Simulation summary

Formula & Space group & Functional & Remark & Result \\
\hline
YScPt2Ga4 & Amm2, no. 38 & DFT (r2SCAN) & - & interband ε2 (0.5 eV) 37; interband ε2 (0.75 eV) 26; interband ε2 (1 eV) 23; interband ε2 (1.25 eV) 19; interband ε2 (1.5 eV) 27; interband ε2 (2 eV) 22 \\
SmB3O6 & C2/c & hybrid DFT (HSE06) & 4f levels left out & computed least direct gap 7.55 eV \\